DFT results

Within rev-vdW-DF2//r2SCAN+rVV10, bis(ethylcyclopentadienyl)ruthenium adsorbed on a full inhibitor layer of butyltrihydroxysilane (bound by Si(nBu)(OH)3 → SiC4H11O3* + H*; 2.8 per nm²), less one molecule per cell, on methyl-functionalized amorphous SiO2 (model of SiOCH) with 2.8 Si-CH3/nm² and 1.4 OH/nm² (supercell area of 1.45 nm²) (remark: not checked against measurements; one patch of a glass that a learned potential made; the slab may have a lower form) is found to have an adsorption energy for molecular (undissociated) adsorption, negative if favourable of -0.81 eV.
C on O's site in monoclinic HfO2 [P21/c] (threefold O site, charge +4, C relaxed off the site, like an interstitial beside a vacancy, no free-carrier scattering, 1e20 defects/cm³, averaged over directions) was studied in PBEsol (partly with r2SCAN force constants) + T-matrix and Boltzmann transport (remark: the same calculation in r2SCAN missed its lab check on dopants that give free carriers; the host's anharmonic force constants fit less well than usual), where its κL (300 K, defect mass perturbation only) equals 13.1 W/(m·K).
Within PBE0-D3(BJ)//ωB97X-D3(BJ), the gas-phase ion-pair formation e⁻ + TeCl(OEt) → TeCl⁻ + OEt⁺ (rearranged) + e⁻ (remark: not checked against measurements) is found to have a thermodynamic threshold (T = 0 K) of 6.22 eV.
Within r2SCAN-D4//PBE0-D3(BJ), the gas-phase reaction ZnCl2 + H2S → ZnCl(SH) + HCl (remark: not checked against measurements; the saddle lies below the separated products; the barrier from the reactants' complex may be much higher) is found to have an enthalpy of activation at 298 K (one step, relative to separated reactants) of 10.8 kJ mol⁻¹.